When Se on the B site (Se_B) in Rh₅TiSc₂B₂ (space group No. 127) (1 in 8) is calculated with BLYP (remark: doubtful: it includes the strain energy of another functional's geometry), the substitution energy is 1.8 eV. We ran GGA-PBEsol on Pt on the Si site (Pt_Si) in A15 Cr₃Si (1 in 8) and found that its substitution energy is 1.6 eV. We ran GGA-PBEsol on Ag on the Au site (Ag_Au) in Ga₄AuSr₂Ge₃ (space group No. 115) (1 in 4) and found that its substitution energy is 0.7 eV. We ran HSE on Se on the Te site (Se_Te) (next to 1 Cd and 3 Zn) in Zn₂Cd₂S₃Te (space group No. 156) (1 in 6) (remark: doubtful: it includes the strain energy of another functional's geometry) and found that its substitution energy is -0.7 eV. When Bi on the Ti site (Bi_Ti) in B2 CoTi (1 in 16) is calculated with r2SCAN+rVV10 (remark: doubtful: it includes the strain energy of another functional's geometry), the substitution energy is 1.7 eV. When Pb on the In site (Pb_In) in a sheet of GaInSeTe (1 in 9) is calculated with r2SCAN+rVV10, the substitution energy is 1.2 eV. We ran HSE on Re on the Au site (Re_Au) in B11 AuTi (1 in 16) and found that its substitution energy is 1.6 eV. When Na on the Hf site (Na_Hf) in SnZrHf (space group No. 157) (1 in 9) is calculated with GGA-PBEsol, the substitution energy is 1.6 eV. When Cd substituting for Sb in a sheet of Cu2Sb2S5 (1 in 8) is calculated with r2SCAN+D3(BJ)-ATM (remark: doubtful: the cells may differ in a second way, such as a distortion that only some of them made, so their differences needn't come from the stated change), the substitution energy is 0.1 eV. We ran MACE-MPA-0 (machine-learned potential) on S substituting for O (site 2 of 2) in Ca2MgO3 (space group Immm) (1 in 15) and found that its substitution energy is 3.5 eV. We ran HSE on substitutional Sb (Sb_Te) in Te (space group No. 221) (1 in 64) (remark: doubtful: it includes the strain energy of another functional's geometry) and found that its substitution energy is -0.1 eV. We ran MACE-MPA-0 (machine-learned potential) on Zr substituting for Ti in Ti3AlC (space group Pm-3m) (1 in 24) and found that its substitution energy is 0.4 eV. We ran rVV10 on I on the Te site (I_Te) (site 2 of 3) in ZrHfSeTe₃ (space group No. 8) (1 in 18) and found that its substitution energy is -0.6 eV. When Pt on the Ni site (Pt_Ni) (11-fold site) in Ni₅MnP (space group No. 123) (1 in 20) is calculated with r²SCAN, the substitution energy is -0.2 eV. We ran SevenNet-0 (machine-learned potential) on Cd on the Sc site (Cd_Sc) in GaInScN₃ (space group No. 9) (1 in 6) and found that its substitution energy is 4.8 eV. When Br on the Se site (Br_Se) (site 2 of 4) in AgBSe₂ (space group No. 1) (1 in 16) is calculated with GGA-PBEsol, the substitution energy is 0.8 eV. We ran MACE-MPA-0 (machine-learned potential) on Ca on the Fe site (Ca_Fe) in Ir₃Fe (space group No. 123) (1 in 8) and found that its substitution energy is 0.7 eV. We ran r²SCAN on Bi on the Hg site (Bi_Hg) (site 2 of 2) in Hg₂SiS₄ (space group No. 82) (1 in 10) and found that its substitution energy is 1.5 eV. When Pb on the Sn site (Pb_Sn) in SnCu₂Au₂ (space group No. 127) (1 in 6) is calculated with r²SCAN, the substitution energy is 0.2 eV. We ran r2SCAN+rVV10 on Au substituting for Cu in CoCuIn2 (space group P4/mmm) (1 in 8) and found that its substitution energy is -0.2 eV. When Mo substituting for Cr in Ta3W4Cr (space group P4/mmm) (1 in 4) is calculated with GGA-PBEsol, the substitution energy is -0.4 eV. We ran r²SCAN on vanadium on the Ti site (3-fold site) in AlCoTi₂ (space group No. 8) (1 in 18) (remark: doubtful: it includes the strain energy of another functional's geometry) and found that its substitution energy is 0.2 eV. When As on the Te site (As_Te) in MgTe (space group No. 166) (1 in 14) is calculated with vdW-DF (remark: doubtful: it includes the strain energy of another functional's geometry), the substitution energy is 1.7 eV. We ran mBEEF on Pb on the Al site (Pb_Al) (site 1 of 2) in Al₂Ga₅InAs₈ (space group No. 160) (1 in 6) (remark: doubtful: it includes the strain energy of another functional's geometry) and found that its substitution energy is 2.3 eV.